| crystal | space group | system | method | remark | result |
|---|---|---|---|---|---|
| titanium monosilicide | Pnma, no. 62 | vacancy-assisted Li migration, substituting for Si, with an Si vacancy partner, cell setting b < c < a | RPBE on r²SCAN geometries | the same calculation in r2SCAN missed its lab check | activation energy of diffusion at a fixed vacancy concentration 2.36 eV |
| amorphous In-Zn-O with In:Zn = 1:5 | - | Zn atom (bonded to 4 O; 3.65 Å from the defect) at an O vacancy (charge 0; the missing O was bonded to 1 In and 3 Zn; nearest metals Zn at 1.5 Å, Zn at 2.0 Å, Zn at 2.4 Å, In at 2.5 Å and Zn at 3.1 Å) | r²SCAN | not checked against measurements; a learned potential made the glass; with the core hole its sign may differ | initial-state Zn 1s binding energy relative to the average for zinc in the defect-free film -0.34 eV; initial-state zinc 1s core-electron binding energy minus that of the same atom without the defect -0.04 eV |
| beta-silicon nitride | - | Ge_Si–C_Si, charge -1, spin 1/2, about C1 symmetry, nucleus: C with 3 N at 1.43 to 1.45 Å, part of the defect and with the most spin | HSE06 | - | principal ¹³C hyperfine coupling constant of smallest magnitude 85.8 MHz; ¹³C hyperfine principal value A2 (intermediate in magnitude) 86.4 MHz; largest-magnitude principal value of the ¹³C hyperfine tensor 311 MHz; core polarisation term of the ¹³C isotropic HFCC -91.2 MHz |
| a single Co adatom on Ti(0001) under 3% of biaxial tension | - | - | PBEsol | not checked against measurements; the adatom is metastable, as it's lower once it enters or rearranges the surface; functionals disagree on its spin | activation energy for adatom hopping along the easiest direction 0.291 eV |
| amorphous In-Zn oxide (In:Zn = 2:1) | - | In atom (bonded to 6 O at 2.12 to 2.27 Å), defect-free, quenched sample 5 | LAK on r²SCAN geometries | such values missed their lab check, which had only other elements; a learned potential made the glass | C_Q(¹¹⁵In) -146 MHz |
| aluminum nitride | P63mc, no. 186 | substitutional O on the N site at a pure-edge threading dislocation (b = a), Burgers vector 1/3⟨11-20⟩, line along [0001], glide plane (1-100), core structure: 4 ring, one defect per 10.0 Å of line | HSE06 on r²SCAN geometries | the same calculation in r2SCAN missed its lab check in Si; the clean core has a lower form, which was corrected for | Eb to the dislocation (Eb > 0 attractive), EF − E_VBM = 0.5 eV 1.33 eV; Eb to the dislocation (Eb > 0 attractive), EF − E_VBM = 3.72 eV 2.07 eV |
| amorphous multicomponent oxide with In, Ga and Zn cations in a mole ratio of 1:1:2 | - | O atom (bonded to 1 Ga and 2 Zn; 3.44 Å from the defect) at an O vacancy with one H 3.1 Å away (charge -1; as H on metal; the missing O was bonded to 2 Ga and 1 Zn; the metals nearest to the vacant site are In at 1.8 Å, Zn at 2.1 Å, Ga at 2.7 Å, In at 3.0 Å and Ga at 3.1 Å) | LAK on r²SCAN geometries | such values missed their lab check; a learned potential made the glass; it may ionize in a larger cell; metals trap two of the electrons, and in HSE06 such forms are almost never as stable as charge +1 | ¹⁷O NMR quadrupolar coupling parameter C_Q 5.26 MHz |
| interstitially incorporated Ag in amorphous Ni50Zr50 | - | initially placed in the largest voids and relaxed, averaged over sites | RPBE on r²SCAN geometries | the same calculation in r2SCAN missed its lab check; a learned potential made the glass; single hops understate the barrier to diffusion | lowest barrier for a single hop 1.20 eV |
| amorphous In-Ga oxide (In:Ga = 1:2) | - | Ga atom (bonded to 5 O at 1.87 to 2.22 Å), defect-free, quenched sample 3 | r²SCAN with semicore states | such values missed their lab check; a learned potential made the glass | nuclear quadrupole coupling constant C_Q of ⁷¹Ga -19.5 MHz |
| initially clean Ge(100)-p(2×2) (asymmetric dimers) with 3.1 HCl/nm² added | - | recoil ejection of GeCl from the surface, whole GeCl group kicked along the outward surface normal, 3 Ge–Ge bonds to the surface, group's Ge atom 2.03 Å below the topmost atom, 1.28 nm² cell, 0 K | r²SCAN | this method missed its lab check on differences between elements' cohesive energies | energy to remove a neutral GeCl fragment to infinity without any relaxation 5.10 eV |
| one Cl atom replacing one O atom in amorphous In-Zn oxide (In:Zn atomic ratio 1:3) | - | O site originally coordinated by Zn (2.02 Å) and three In (2.11, 2.11 and 2.45 Å) | HSE06 (relaxed in HSE06) | a learned potential made the glass; not checked against measurements; one site in one model | O vacancy filling energy relative to ½Cl2 (q = +2 empty, q = +1 filled, EF at the CBM, negative if exothermic) -0.71 eV |
| (10-10) surface of fluorinated wurtzite-type ZnO, 11.9 F atoms/nm² | - | ligand transfer F* + Ga(CH3)3 → CH3* + GaF(CH3)2, which hands CH3 to a top Zn atom (originally bonded to 4 F and 1 O), in-plane supercell area: 1.34 nm2 | RPBE//r²SCAN+rVV10 | r2SCAN+rVV10 missed its lab check on barriers; a higher saddle may lie on the way; a lower path may exist; a more strongly bound state lies off this path; the barrier may be largely the molecule's release from another site; the surface is metastable, as it has a lower form | overall barrier including desorption (largest rise from any state to a later one) 0.63 eV |
| SiC | P63mc | interstitial Na at the double Shockley stacking fault (6,2) on (0001), 4H polytype, Zhdanov numbers counted towards the Si face, charge +1 | HSE06 on r²SCAN geometries (VASP) | not checked against measurements; the roomier sites of the hexagonal layers at the fault's edges weren't tried; uncertain by about 0.01 eV from the potential step across the fault | segregation energy at the lowest site near the fault centre, negative if bound, from the lower-energy side of the polar fault 1.398 eV |
| fluorinated monoclinic HfO2(001), with 7.6 bridging F per nm² | - | C atom (bonded to 2 C and N) of intact adsorbed aniline, coverage 0.95 per nm² | HSE06 ΔSCF on r²SCAN+rVV10 geometries | its lab check passed, but had no case like this; one of several forms of this termination; the surface is metastable, as it has a lower form | EB(C 1s) (adsorbate-free surface E_vac = 0, calibrated to one experimental line) 291.46 eV |
| gaseous InH3(CO) | - | name: carbonyltrihydridoindium | binary-encounter-Bethe (BEB) theory on G0W0 levels//ωB97X-D3(BJ) | not checked against measurements | energy of the electron-impact ionisation cross-section maximum 78 eV |
| reaction Ir(EtCp)(chd)(g) → Ir(s) + cyclo[C(CHCH3)CHCHCHCH](g) + C6H6(g) + 3/2 H2(g) | - | chd: 1,3-cyclohexadiene | rev-vdW-DF2 | this method missed its lab check, putting depositions too far uphill | reaction energy without zero-point or thermal corrections 0.45 eV; free energy change of the reaction at 200 °C, 1 bar of each gas -1.71 eV; free energy change of the reaction at 300 °C, 1 bar of each gas -2.08 eV; free energy change of the reaction at 400 °C, 1 bar of each gas -2.46 eV |
| gallium solute at the Σ9 (221)[1-10] coincidence-site-lattice symmetric tilt boundary in bcc molybdenum | - | Γ = 1/0.89 atoms/nm² | PBEsol | only its sign in r2SCAN was checked against measurements | free-surface minus interface segregation energy per solute atom (Rice-Wang, negative = embrittling), with the most stable site on either fracture surface -0.84 eV |
| a bilayer of GaSe-type GaInS2 (S-Ga-In-S from the bottom) on SnSe2 sliding from AbC AbbA to AbC BccB stacking | - | sites lettered from the bottom, anions in capitals, strained to a common lattice | rev-vdW-DF2 | not checked against measurements; sensitive to the choice of valence shells | interlayer binding energy (in AbC AbbA stacking) 16.63 meV/Å²; sliding barrier per unit cell out of AbC AbbA stacking 20.54 meV per unit cell; area-normalized sliding barrier for sliding away from AbC AbbA stacking 1.657 meV/Å^2; ΔEs per unit cell, starting from AbC BccB stacking 12.97 meV per unit cell; peak interlayer shear stress (out of AbC AbbA stacking) 361 MPa |
| rhenium | P63/mmc, no. 194 | free-standing [10-10] nanowire (d = 0.56 nm), 8 atoms per unit cell, T = 300 K, transport along the wire axis | RPBE on rescaled r²SCAN geometries | not checked against measurements | ballistic electrical conductance for a chemical potential shift of -0.2 eV 3.36 G₀; ballistic electrical conductance for a chemical potential shift of -0.1 eV 2.80 G₀; ballistic electrical conductance for a chemical potential shift of +0.1 eV 5.17 G₀; ballistic electrical conductance for a chemical potential shift of +0.2 eV 3.17 G₀ |
| Ga dangling bond (backed by three N) with added SH near the interface of Al2SiO5 on GaN(0001) | - | 0.8 Å from the Al2SiO5/Ga-face GaN(0001) interface (interface 1), on the GaN side | r²SCAN | one site in one model; shallow levels aren't counted; a lower structure may be missing; the passivant also bonds to other atoms; a nearby site is lower; a lower state of another sort isn't counted; includes a wider rearrangement of the stack; its depth differs with its charge | stable charge state at the VBM of GaN 2 e; q (EF at GaN CBM) 0.00 e |
| transition state of the gas-phase ligand exchange PtH(MeCp)(CH3)2 + AlH3 → PtH2(MeCp)(CH3) + AlH2(CH3) | - | singlet PES, step 2/2 | ωB97X-D3(BJ) | - | magnitude of the imaginary wavenumber 112 cm-1; Pt–Al distance for the extra bond between the two reactants 2.62 angstrom; order of the additional platinum-aluminum bond between the two reacting species from Mayer analysis 0.32; Σq_Hirshfeld (atoms of reactant 1) 0.14 e |
| Rh(CH2CHCH2)3 adsorbed on Rh(111) precovered with 5.1 H per nm² | - | 1.57 nm² cell | rev-vdW-DF2 | - | Bader charge on the adsorbate (net) 0.16 e; Δφ on adsorption -1.14 eV |
| amorphous In-Ga-O with In:Ga = 3:1 | - | Ga atom (bonded to 4 O; 3.68 Å from the defect) at an O vacancy holding two H (charge 0; as two H on metals; the missing O was bonded to 3 In and 1 Ga; nearest metals In at 2.1 Å, Ga at 2.2 Å, In at 2.3 Å, In at 2.4 Å and In at 3.3 Å) | HSE06 on r²SCAN geometries | such values missed their lab check; a learned potential made the glass | nuclear quadrupole coupling constant C_Q of ⁷¹Ga -15.9 MHz |
| interstitial B at the coincidence interface of Al-terminated θ-CuAl2(001) with Ti(0001) | - | one solute per 1.08 nm² of interface, lattice-matched at 3:15 surface cells with a 15° twist, mismatch strain of 0.1% and -3.6% taken up by Ti | r²SCAN | not checked against measurements; an idealized interface, with no sites tried inside the Ti; the partner has distorted; may depend strongly on the coverage; the host has moments that may be an artifact; the interface was relaxed in a higher electronic state; a lower, rearranged form isn't counted; the conductor would break within itself first; the fracture surfaces are metastable | interstitial-solute segregation energy to the CuAl2 fracture surface from bulk CuAl2 (negative for favorable segregation) -0.12 eV |
| amorphous In-Ga-Zn oxide (In:Ga:Zn = 5:1:3) | - | In atom (bonded to 6 O at 2.10 to 2.33 Å), defect-free, quenched sample 6 | r²SCAN with semicore states | such values missed their lab check, which had only other elements; a learned potential made the glass | C_Q(¹¹⁵In) 189 MHz |
| elementary step Ti(CH3)Cl3* + H* → Ti(CH3)Cl2* + HCl* on Si/Ti-terminated Ti5Si3(0001) | - | - | rev-vdW-DF2 | this method puts whole depositions too far uphill; the program warned about an electronic state | ΔrE for separately adsorbed species 1.79 eV |
| clean Si0.25Ge0.75(001)-2×1 | - | band of the bend of SiH bonded to two Ge and Si (2 modes per cell) at the reacting site after the step GeH4(g) → GeH3* + H* (at the two atoms of one dimer (bare Si and bare Si)), slab model with a cell area of 2.5 nm² | r²SCAN+rVV10 | not checked against measurements; the product may have lower forms | infrared intensity I⊥ (per cell, field perpendicular to the surface plane) 0.4 km/mol |
| amorphous Ga2O3 | - | Ga atom (bonded to 4 O; 3.33 Å from the defect) at an O vacancy holding two H (charge 0; as two H on metals; the missing O was bonded to 3 Ga; nearest metals Ga at 1.8 Å, Ga at 1.9 Å, Ga at 2.0 Å, Ga at 2.8 Å and Ga at 3.2 Å) | LAK on r²SCAN geometries | such values missed their lab check; a learned potential made the glass | nuclear quadrupole coupling constant C_Q of ⁷¹Ga -14.7 MHz |
| amorphous In-Ga-Zn oxide (In:Ga:Zn = 2:3:1) | - | Zn atom (bonded to 4 O; 3.90 Å from the defect) at interstitial H (charge -1; as a hydroxyl; nearest metals Zn at 2.4 Å, Ga at 2.6 Å, In at 2.7 Å, In at 2.8 Å and Ga at 3.0 Å) | HSE06 on r²SCAN geometries | such values missed their lab check; a learned potential made the glass; it may ionize in a larger cell; metals trap two of the electrons, and in HSE06 such forms are almost never as stable as charge +1; the sign means little, as η is near 1 | ⁶⁷Zn NMR quadrupolar coupling parameter C_Q -15.3 MHz |
| antipolar orthorhombic (Pbca) ZrO2 with Ba on 6.25% of the cation sites and compensating vacancies on 3.12% of the O sites | - | clamped to the polar phase's (001) plane at -2% biaxial strain, in its own lowest orientation, one quasi-random Zr30Ba2O62 cell | PBEsol | not checked against measurements | energy referenced to the polar Pca21 film -45.8 meV per formula unit |
| an extra Pd atom in amorphous Ru70Ta30 | - | relaxed from the largest voids, mean over sites | r²SCAN | a learned potential made the glass | electrons lost by Pd at its resting site (Bader analysis) -0.73 e; VB(Pd), relaxed site 16.0 Å³; magnetic moment on Pd at its relaxed site 0 Bohr magnetons; nearest-neighbor distance of Pd in the relaxed structure 2.52 angstrom |
| interstitial N at the coincidence interface of NiAl(110) with N-terminated wurtzite AlN(000-1) | - | most stable site, one solute atom per 0.93 nm², matched at 8:11 surface cells, rotated by 12.4°, AlN strained by 3.7% and -2.7% | r²SCAN | an idealized interface, with no sites tried inside the AlN | distance from the N solute to the nearest Al atom 1.91 angstrom; distance from the N solute to the nearest Ni atom 2.26 angstrom; N solute charge from Bader analysis -2.50 e; Voronoi cell volume of the N solute 9.3 Å³ |